Simulation summary

Mo2S3Te (P3m1), neutral Cu interstitial, 24-atom cell by PBE+D3(BJ) (remark: doubtful) -> net spin magnetisation per cell 0.123 Bohr magnetons, max. atomic spin moment ms 0.034 Bohr magnetons
rhombohedral FeNiSi4(11-20) slab (R-3m), 5.7 Å film by LDA (remark: doubtful) -> electronic density of states near the Fermi level (within about 0.2 eV) 0.494 states/eV per atom